Computed values

| Compound | Space group | Case | Functional | Remark | Result |
|---|---|---|---|---|---|
| a-SiO₂ (1 OH per 6 Si, Si₃₆O₇₅H₆ supercell) | - | one He atom, one cell's bottleneck, 11 Si/11 O ring, center 1.54 Å from nearest undisplaced glass atom, min. contact He–H 1.78 Å | r²SCAN on r²SCAN+rVV10 geometries | not checked against measurements; the glass is a bond-switching model | percolation barrier for permeation through the glass, measured from the free gas 0.27 eV; migration barrier from the lowest-energy site to the highest saddle point on the most favorable path through the glass 0.28 eV |
| CH₂CHCH₂ adsorbed on (100)-oriented CoSi with Co/Si termination after predeposition of 12.8 Si atoms/nm² | - | lateral cell area: 1.17 nm² | rev-vdW-DF2 | this method missed its lab check on clean surfaces; the surface itself rearranges | formation energy (reference species: CH₄(g), H₂(g)) 1.99 eV; adsorption energy relative to that on the clean surface (positive = destabilized) 0.15 eV |
| one Mg atom on a substrate-free 1H-TaS₂ single layer with an isolated S vacancy in the upper atomic plane of S | - | - | RPBE on rev-vdW-DF2 geometries | not checked against measurements | ΔE‡ for downward passage through the sheet, relative to the landing site on the upper face 2.61 eV; activation energy for passing through the sheet from below, starting from the landing site 2.23 eV |
| one rhenium atom on a suspended hexagonal BN single layer with one nitrogen monovacancy | - | adsorbed state for incidence from below | r²SCAN+rVV10 | this method missed its lab check | atom height above the monolayer mid-plane -1.63 Å |
| one Rh atom on free-standing monolayer 1H-MoS2 with a vacancy of one Mo and three of its S neighbours (cut from the upper face) | - | - | RPBE on r²SCAN+rVV10 geometries | the same calculation in r2SCAN+rVV10 missed its lab check | adsorption energy at the most stable site, relative to the isolated atom (positive = bound) 5.93 eV; relative energy of the deepest site (zero: adatom on pristine sheet) -3.58 eV |
| EtOH adsorbed on a free monolayer of WS2 | - | coverage 0.72 per nm², intact | r²SCAN+rVV10 | - | shortest nonbonded distance from H of the adsorbed species to S of the substrate surface 2.94 Å |
| SiO* on W(110) | - | - | r²SCAN+rVV10//rev-vdW-DF2 | the same calculation in rev-vdW-DF2 missed its lab check | Ead (negative = bound) -3.93 eV; energy of formation from H₂O(g), SiH₄(g) and H₂(g) -2.17 eV |
| interstitially incorporated N₂ molecule in amorphous indium-gallium oxide (In:Ga molar ratio of 2:1) | - | average over void-adjacent sites, EF = EC, referenced to gas-phase N₂ | DD-PBE0 | a learned potential made the glass; not checked against measurements; without dispersion | E_f (q = 0) 1.83 eV |
| 2×1-reconstructed Si(100) slab with both atoms of every dimer singly H-terminated | - | O atom (in C3CoNO4; bonded to C; one of 3 alike) of reacted Co(CO)3(NO) (inserted into a surface Si-Si bond), coverage 0.85 × 10¹⁴ cm⁻² | HSE06 ΔSCF on r²SCAN+rVV10 geometries | its lab check passed, but had no case like this; other products may be lower; less sure, as electrons probably drifted into a level that the hole pulls down | O 1s core-electron binding energy (CEBE) from the adsorbate-free substrate's vacuum level on a scale anchored to one measured line 538.33 eV |
| hydroxylated m-HfO₂(1̄11) with 2.3 terminal OH, 2.3 bridging OH and 2.3 H₂O per nm² | - | surface O atom (bonded to 2 H and Hf; donating an H bond to O; level with the surface's top heavy atom; one of 3 alike) | PBEsol ΔSCF on r²SCAN+rVV10 geometries | its lab check passed, but had no case like this | O 1s core ionization energy (vacuum-level reference, calibrated using one measured peak) 537.88 eV; XPS chemical shift of O 1s from the substrate component 3.00 eV |
| AlH2(N(CH3)2) adsorbed on Al-terminated γ-TiAl(110) | - | - | r²SCAN+rVV10//rev-vdW-DF2 | the same calculation in rev-vdW-DF2 missed its lab check; the slab's lower magnetic state isn't used | Ead (negative = bound) -2.55 eV; E_f (vs. Al(s), CH₄(g), NH₃(g), H₂(g)) 0.20 eV |
| orthorhombic Pca2₁ ZrO₂ | - | +1% biaxially strained (001) film, homogeneous polarization reversal along the T-phase path | r2SCAN | not checked against measurements | ferroelectric switching barrier 40.5 meV per formula unit; switched charge density along c divided by two (Ps) 47.6 μC cm⁻² |
| reaction BN(C(CH3)(NCH(CH3)2))(CH(CH3)2)* → iPr-amd* + B* on Cu(111) | - | iPr-amd: N,N'-diisopropylacetamidinate | harmonic transition-state theory on RPBE//rev-vdW-DF2 | - | lg(k_fwd/s⁻¹) at 200 °C -13.5; lg(k_fwd/s⁻¹) at 300 °C -9.0; lg(k_fwd/s⁻¹) at 400 °C -5.8; log10 kb (s⁻¹ per site, unit coverages) at 300 °C 10.4 |
| vitreous Ta₂O₅ | - | reaction Ta-O + NH3 → Ta-NH2 + H-O of one molecule with one Ta-O bond, lowest of all such bonds tested | r²SCAN+rVV10 | barely checked against measurements; a learned potential made the glass; probably about 0.2 eV too low, to judge by coupled cluster on molecules; the search is unsure in glasses with a metal; the attacked bond doesn't fully break; includes a lasting rearrangement of the glass; a higher saddle may lie on the way | reaction barrier measured from the free molecule and the empty glass -0.05 eV |
| α-cristobalite SiO₂(101) slab terminated by single silanols at a coverage of 4.9 nm⁻² | - | MoOCl4 adsorbed, slab cell with a surface area of 1.63 nm² | rev-vdW-DF2//r²SCAN+rVV10 | not checked against measurements | non-dissociative adsorption energy (negative if bound) -0.76 eV |
| cubic rhodium aluminide | Pm3̄m, no. 221 | Ru substituting for Al at the (110) antiphase boundary, fault vector 1/2[11̄1], slid laterally off the ideal configuration | r2SCAN | - | magnetic moment of the ruthenium atom on the lattice site closest to the fault 1.50 Bohr magnetons; magnetic moment of Ru far from the fault 1.96 Bohr magnetons |